Computed values

Al3In5N8 in #12, ε_biax = +1% in the (010) plane, all other strains zero by HSE06@PBE => calculated bandgap 1.99 eV
MgBaTe2O7 in #40, under uniaxial strain of +3% in the [100] direction, other dimensions fixed by HSE06@PBE => calculated bandgap 3.62 eV